Relaxed structures from a DFT study of the reaction CH2* → CH* + H* (decomposition of an adsorbed fragment; the group's H moves to a surface Ge atom that is two bonds from its site) bridging the two atoms of one dimer (Ge and Ge) on otherwise clean Si(001)-2×1, with its top layer of Ge

They can include metastable forms, forms that only their symmetry keeps from distorting, and reference structures, such as a clean host or a free molecule. Many lattices were held, and may come from another functional. Learned potentials proposed many of the starting structures, and made any amorphous part.

A slab (1 C, 16 Ge, 34 H and 96 Si atoms), relaxed in r2SCAN+rVV10 with the first 64 atoms held:
147
Lattice="15.3748 0 0 0 15.3748 0 0 0 25" pbc="T T F"
H 1.922 0.789 6
H 5.766 0.789 6
H 9.609 0.789 6
H 13.453 0.789 6
H 1.922 3.055 6
H 5.766 3.055 6
H 9.609 3.055 6
H 13.453 3.055 6
H 1.922 4.633 6
H 5.766 4.633 6
H 9.609 4.633 6
H 13.453 4.633 6
H 1.922 6.899 6
H 5.766 6.899 6
H 9.609 6.899 6
H 13.453 6.899 6
H 1.922 8.476 6
H 5.766 8.476 6
H 9.609 8.476 6
H 13.453 8.476 6
H 1.922 10.742 6
H 5.766 10.742 6
H 9.609 10.742 6
H 13.453 10.742 6
H 1.922 12.32 6
H 5.766 12.32 6
H 9.609 12.32 6
H 13.453 12.32 6
H 1.922 14.586 6
H 5.766 14.586 6
H 9.609 14.586 6
H 13.453 14.586 6
Si 1.922 1.922 6.968
Si 5.766 1.922 6.968
Si 9.609 1.922 6.968
Si 13.453 1.922 6.968
Si 1.922 5.766 6.968
Si 5.766 5.766 6.968
Si 9.609 5.766 6.968
Si 13.453 5.766 6.968
Si 1.922 9.609 6.968
Si 5.766 9.609 6.968
Si 9.609 9.609 6.968
Si 13.453 9.609 6.968
Si 1.922 13.453 6.968
Si 5.766 13.453 6.968
Si 9.609 13.453 6.968
Si 13.453 13.453 6.968
Si 0 1.922 8.327
Si 3.844 1.922 8.327
Si 7.687 1.922 8.327
Si 11.531 1.922 8.327
Si 0 5.766 8.327
Si 3.844 5.766 8.327
Si 7.687 5.766 8.327
Si 11.531 5.766 8.327
Si 0 9.609 8.327
Si 3.844 9.609 8.327
Si 7.687 9.609 8.327
Si 11.531 9.609 8.327
Si 0 13.453 8.327
Si 3.844 13.453 8.327
Si 7.687 13.453 8.327
Si 11.531 13.453 8.327
Si 3.894 0.001 9.682
Si 7.682 0.004 9.687
Si 11.579 0.001 9.689
Si 15.354 -0.001 9.689
Si 3.862 3.843 9.681
Si 7.638 3.842 9.678
Si 11.551 3.841 9.673
Si 15.334 3.841 9.675
Si 3.888 7.686 9.68
Si 7.668 7.689 9.679
Si 11.565 7.688 9.689
Si 15.35 7.688 9.684
Si 3.856 11.536 9.676
Si 7.655 11.524 9.691
Si 11.545 11.526 9.689
Si 15.332 11.537 9.672
Si 9.594 3.828 10.944
Si 1.944 0 10.959
Si 1.904 3.843 10.958
Si 1.937 7.689 10.956
Si 9.613 7.702 10.977
Si 1.9 11.539 10.956
Si 9.598 11.504 10.998
Si 9.634 15.357 10.98
Si 5.791 0.006 11.11
Si 5.746 3.838 11.115
Si 13.44 3.831 11.098
Si 5.785 7.689 11.109
Si 13.46 7.704 11.119
Si 5.744 11.553 11.095
Si 13.446 11.561 11.098
Si 13.469 15.364 11.131
Si 1.924 1.923 12.292
Si 9.609 1.924 12.308
Si 1.924 5.767 12.288
Si 9.575 5.758 12.256
Si 1.919 9.613 12.284
Si 9.661 13.435 12.305
Si 1.921 13.456 12.299
Si 9.624 9.572 12.373
Si 5.772 1.919 12.518
Si 13.457 1.925 12.51
Si 5.767 5.76 12.502
Si 13.482 5.754 12.476
Si 5.734 9.635 12.47
Si 13.466 9.647 12.485
Si 5.768 13.464 12.504
Si 13.414 13.453 12.54
Si 11.457 5.717 13.698
Si 7.784 13.404 13.75
Si 3.772 1.794 13.786
Si 11.469 1.771 13.801
Si 0.078 2.047 13.783
Si 7.764 2.043 13.81
Si 0.081 5.635 13.786
Si 7.776 5.593 13.768
Si 3.772 5.895 13.778
Si 3.763 9.494 13.77
Si 7.705 9.735 13.761
Si 0.073 9.757 13.775
Si 11.51 9.852 13.794
Si 0.061 13.323 13.779
Si 11.424 13.411 13.834
Si 3.776 13.588 13.785
Ge 8.708 0.026 14.616
Ge 2.909 3.845 14.593
Ge 0.93 7.7 14.58
Ge 2.905 11.542 14.595
Ge 0.934 15.367 14.593
Ge 10.526 3.756 14.656
Ge 8.141 7.67 14.849
Ge 11.096 7.75 14.861
Ge 8.51 11.563 15.098
Ge 3.319 0.003 15.401
Ge 0.526 3.841 15.4
Ge 8.14 3.841 15.443
Ge 3.317 7.697 15.384
Ge 0.521 11.539 15.402
Ge 11.055 11.595 15.434
Ge 11.078 15.31 15.359
C 9.604 8.033 15.944
H 9.601 9.045 16.359
H 7.725 11.571 16.428

A slab (1 C, 16 Ge, 36 H and 96 Si atoms), relaxed in r2SCAN+rVV10 with the first 64 atoms held:
149
Lattice="15.3748 0 0 0 15.3748 0 0 0 25" pbc="T T F"
H 1.922 0.789 6
H 5.766 0.789 6
H 9.609 0.789 6
H 13.453 0.789 6
H 1.922 3.055 6
H 5.766 3.055 6
H 9.609 3.055 6
H 13.453 3.055 6
H 1.922 4.633 6
H 5.766 4.633 6
H 9.609 4.633 6
H 13.453 4.633 6
H 1.922 6.899 6
H 5.766 6.899 6
H 9.609 6.899 6
H 13.453 6.899 6
H 1.922 8.476 6
H 5.766 8.476 6
H 9.609 8.476 6
H 13.453 8.476 6
H 1.922 10.742 6
H 5.766 10.742 6
H 9.609 10.742 6
H 13.453 10.742 6
H 1.922 12.32 6
H 5.766 12.32 6
H 9.609 12.32 6
H 13.453 12.32 6
H 1.922 14.586 6
H 5.766 14.586 6
H 9.609 14.586 6
H 13.453 14.586 6
Si 1.922 1.922 6.968
Si 5.766 1.922 6.968
Si 9.609 1.922 6.968
Si 13.453 1.922 6.968
Si 1.922 5.766 6.968
Si 5.766 5.766 6.968
Si 9.609 5.766 6.968
Si 13.453 5.766 6.968
Si 1.922 9.609 6.968
Si 5.766 9.609 6.968
Si 9.609 9.609 6.968
Si 13.453 9.609 6.968
Si 1.922 13.453 6.968
Si 5.766 13.453 6.968
Si 9.609 13.453 6.968
Si 13.453 13.453 6.968
Si 0 1.922 8.327
Si 3.844 1.922 8.327
Si 7.687 1.922 8.327
Si 11.531 1.922 8.327
Si 0 5.766 8.327
Si 3.844 5.766 8.327
Si 7.687 5.766 8.327
Si 11.531 5.766 8.327
Si 0 9.609 8.327
Si 3.844 9.609 8.327
Si 7.687 9.609 8.327
Si 11.531 9.609 8.327
Si 0 13.453 8.327
Si 3.844 13.453 8.327
Si 7.687 13.453 8.327
Si 11.531 13.453 8.327
Si 3.889 -0.001 9.68
Si 15.354 0 9.685
Si 3.86 3.845 9.685
Si 7.644 3.843 9.676
Si 11.556 3.842 9.671
Si 15.324 3.844 9.683
Si 3.894 7.689 9.686
Si 7.673 7.69 9.681
Si 11.57 7.689 9.689
Si 15.352 7.687 9.687
Si 3.864 11.53 9.686
Si 7.641 11.533 9.678
Si 11.55 11.534 9.674
Si 15.327 11.531 9.681
Si 7.673 15.372 9.679
Si 11.576 15.373 9.685
Si 9.599 3.848 10.936
Si 9.595 11.528 10.943
Si 1.94 0 10.959
Si 9.624 -0.002 10.965
Si 1.899 3.845 10.96
Si 1.941 7.688 10.959
Si 9.618 7.692 10.974
Si 1.902 11.529 10.958
Si 13.469 0.002 11.123
Si 5.754 3.849 11.115
Si 13.43 3.841 11.118
Si 5.794 7.697 11.12
Si 13.464 7.683 11.126
Si 5.752 11.529 11.121
Si 13.43 11.53 11.111
Si 5.787 15.369 11.107
Si 1.917 1.922 12.292
Si 9.643 1.93 12.268
Si 1.919 5.767 12.295
Si 9.629 5.761 12.271
Si 1.923 9.609 12.294
Si 9.597 9.624 12.293
Si 9.608 13.442 12.291
Si 1.92 13.451 12.291
Si 5.752 1.917 12.495
Si 13.435 1.921 12.521
Si 5.769 5.771 12.513
Si 13.432 5.759 12.522
Si 5.788 9.614 12.529
Si 13.45 9.615 12.511
Si 13.45 13.447 12.51
Si 5.767 13.455 12.513
Si 7.773 1.947 13.725
Si 7.805 5.73 13.748
Si 3.766 1.793 13.784
Si 11.426 1.837 13.787
Si 0.066 2.05 13.781
Si 0.066 5.637 13.784
Si 11.413 5.795 13.778
Si 3.77 5.898 13.785
Si 3.776 9.483 13.783
Si 11.443 9.538 13.778
Si 0.073 9.737 13.785
Si 7.803 9.764 13.807
Si 0.072 13.321 13.783
Si 7.761 13.307 13.794
Si 3.768 13.581 13.782
Si 11.453 13.565 13.788
Ge 0.93 0.001 14.592
Ge 2.907 3.846 14.593
Ge 0.931 7.685 14.6
Ge 2.906 11.53 14.594
Ge 10.564 11.549 14.647
Ge 8.693 15.322 14.604
Ge 8.284 7.727 14.918
Ge 8.415 3.827 15.046
Ge 10.905 3.818 15.012
Ge 11.318 7.669 15.278
Ge 11.063 0.008 15.378
Ge 0.526 3.843 15.392
Ge 3.321 7.691 15.398
Ge 0.523 11.53 15.398
Ge 8.173 11.544 15.442
Ge 3.314 15.373 15.395
C 9.562 7.675 16.344
H 7.811 3.809 16.46
H 11.428 3.83 16.46
H 9.538 6.753 16.926
H 9.555 8.555 16.987

A slab (1 C, 16 Ge, 34 H and 96 Si atoms), relaxed in r2SCAN+rVV10 with the first 64 atoms held:
147
Lattice="15.3748 0 0 0 15.3748 0 0 0 25" pbc="T T F"
H 1.922 0.789 6
H 5.766 0.789 6
H 9.609 0.789 6
H 13.453 0.789 6
H 1.922 3.055 6
H 5.766 3.055 6
H 9.609 3.055 6
H 13.453 3.055 6
H 1.922 4.633 6
H 5.766 4.633 6
H 9.609 4.633 6
H 13.453 4.633 6
H 1.922 6.899 6
H 5.766 6.899 6
H 9.609 6.899 6
H 13.453 6.899 6
H 1.922 8.476 6
H 5.766 8.476 6
H 9.609 8.476 6
H 13.453 8.476 6
H 1.922 10.742 6
H 5.766 10.742 6
H 9.609 10.742 6
H 13.453 10.742 6
H 1.922 12.32 6
H 5.766 12.32 6
H 9.609 12.32 6
H 13.453 12.32 6
H 1.922 14.586 6
H 5.766 14.586 6
H 9.609 14.586 6
H 13.453 14.586 6
Si 1.922 1.922 6.968
Si 5.766 1.922 6.968
Si 9.609 1.922 6.968
Si 13.453 1.922 6.968
Si 1.922 5.766 6.968
Si 5.766 5.766 6.968
Si 9.609 5.766 6.968
Si 13.453 5.766 6.968
Si 1.922 9.609 6.968
Si 5.766 9.609 6.968
Si 9.609 9.609 6.968
Si 13.453 9.609 6.968
Si 1.922 13.453 6.968
Si 5.766 13.453 6.968
Si 9.609 13.453 6.968
Si 13.453 13.453 6.968
Si 0 1.922 8.327
Si 3.844 1.922 8.327
Si 7.687 1.922 8.327
Si 11.531 1.922 8.327
Si 0 5.766 8.327
Si 3.844 5.766 8.327
Si 7.687 5.766 8.327
Si 11.531 5.766 8.327
Si 0 9.609 8.327
Si 3.844 9.609 8.327
Si 7.687 9.609 8.327
Si 11.531 9.609 8.327
Si 0 13.453 8.327
Si 3.844 13.453 8.327
Si 7.687 13.453 8.327
Si 11.531 13.453 8.327
Si 3.895 0 9.683
Si 11.573 -0.001 9.689
Si 15.353 0 9.687
Si 3.855 3.84 9.674
Si 7.65 3.85 9.693
Si 11.537 3.848 9.691
Si 15.331 3.838 9.672
Si 3.894 7.687 9.683
Si 7.668 7.686 9.68
Si 11.566 7.686 9.687
Si 15.357 7.688 9.682
Si 3.86 11.532 9.68
Si 7.638 11.533 9.677
Si 11.551 11.533 9.672
Si 15.331 11.533 9.676
Si 7.676 15.371 9.684
Si 9.595 11.546 10.942
Si 1.943 0 10.956
Si 9.626 0.015 10.976
Si 1.9 3.838 10.954
Si 9.592 3.867 11.007
Si 1.942 7.686 10.957
Si 9.614 7.676 10.974
Si 1.903 11.531 10.956
Si 5.791 -0.001 11.115
Si 13.467 0.005 11.126
Si 5.737 3.824 11.097
Si 13.44 3.814 11.095
Si 5.791 7.68 11.118
Si 13.464 7.679 11.11
Si 5.744 11.536 11.111
Si 13.436 11.542 11.101
Si 1.92 1.92 12.295
Si 9.628 1.929 12.314
Si 1.927 5.762 12.285
Si 1.924 9.609 12.289
Si 9.572 9.619 12.257
Si 9.603 13.449 12.301
Si 1.922 13.452 12.29
Si 9.598 5.81 12.373
Si 5.781 1.916 12.511
Si 13.425 1.919 12.534
Si 5.757 5.735 12.485
Si 13.489 5.735 12.469
Si 5.77 9.617 12.5
Si 13.479 9.618 12.483
Si 13.452 13.45 12.513
Si 5.769 13.453 12.511
Si 11.452 9.666 13.706
Si 3.778 1.79 13.776
Si 11.421 1.859 13.808
Si 0.065 2.049 13.78
Si 7.773 2.067 13.793
Si 7.718 5.549 13.796
Si 0.083 5.62 13.776
Si 11.52 5.635 13.756
Si 3.774 5.881 13.769
Si 3.774 9.483 13.777
Si 0.08 9.738 13.788
Si 7.776 9.777 13.769
Si 0.076 13.325 13.782
Si 7.76 13.338 13.799
Si 3.771 13.581 13.781
Si 11.46 13.609 13.795
Ge 0.937 0.003 14.592
Ge 8.646 0.016 14.588
Ge 2.911 3.835 14.592
Ge 0.935 7.677 14.584
Ge 2.909 11.531 14.593
Ge 10.517 11.627 14.659
Ge 8.106 7.678 14.823
Ge 11.052 7.663 14.905
Ge 10.772 3.784 15.069
Ge 3.321 0.001 15.392
Ge 11.021 0.029 15.378
Ge 0.526 3.835 15.397
Ge 8.226 3.812 15.443
Ge 3.324 7.679 15.381
Ge 0.524 11.534 15.399
Ge 8.132 11.54 15.441
C 9.555 7.351 15.961
H 11.492 3.833 16.434
H 9.558 6.341 16.383
